## AgBr$_{2}$Cu (R3m)
DFT-PBE results
lattice constant a: 4.189 angstrom
lattice constant c: 21.47 angstrom
volumetric mass density: 5.057 g/cm3
mean nearest-neighbor separation: 2.540 angstrom
smallest interatomic separation: 2.473 angstrom

## Co$_{3}$Fe$_{2}$Ga (P4/mmm), neutral missing Co atom (next to 6 Co and 8 Fe), 24-atom simulation cell, with respect to the elemental phases
DFT-PBEsol results
formation energy E$_{f}$: 1.76 eV

## (001) cristobalite-type GeO$_{2}$ surface (P4$_{1}$2$_{1}$2), 9.0 Å thin film
vdW-DF results
remark: doubtful: it includes the strain energy of another functional's geometry
γ$_{surf}$: 1.36 J/m2

## Ga$_{3}$InSb$_{4}$ (P-43m)
MACE-MPA-0+D3(BJ) (machine-learned potential) results
enthalpy of formation: -0.09 eV atom⁻¹

## (11-20) FeMnNiPt surface (R3m), 8.0 Å thin film
DFT-r2SCAN results
remark: not the ground state
electronic density of states near the Fermi level (within about 0.2 eV): 0.679 states/eV per atom
spin polarisation of the electronic states near the Fermi level: -40.92 %
highest spin moment of any atom: 4.065 Bohr magnetons

## B2 RuAl (Pm-3m), (110) surface, 6.3 Å film
DFT-PBE results
remark: doubtful: it includes the strain energy of another functional's geometry
γ$_{surf}$: 2.24 J/m2

## (100) Ge$_{2}$NiRu surface (P2$_{1}$), 14.1 Å thin film
DFT-PBE results
γ$_{surf}$: 1.40 J/m2

## cubic CoF$_{6}$Zr (Fm-3m)
optB88-vdW results
electronic density of states near the Fermi level (within about 0.4 eV): 0.512 states/eV per atom
spin polarisation of the electronic states near the Fermi level: -100 %
highest spin moment of any atom: 2.684 Bohr magnetons

## (11-20) Al$_{3}$As$_{3}$In$_{2}$P$_{2}$ surface (R3m), 6.1 Å thin film
PET-OMAD-S (machine-learned potential) results
γ$_{surf}$: 0.74 J/m2

## InO$_{8}$V$_{2}$Y (I-4), neutral missing vanadium atom (site 2 of 2), 24-atom simulation cell, with respect to the elemental phases
rSCAN results
remark: doubtful: it includes the strain energy of another functional's geometry
formation energy E$_{f}$: 16.08 eV

## BeHgZnTe₃ (010) (Cm), d_slab = 8.5 Å
HSE06@PBE results
E$_{vac}$ − E$_{VBM}$: 5.60 eV

## B82-AlZr$_{2}$ (P6$_{3}$/mmc), neutral missing Zr atom (11-fold site), supercell of 36 atoms, under zirconium-rich conditions
DFT-PBEsol results
formation energy E$_{f}$: 2.65 eV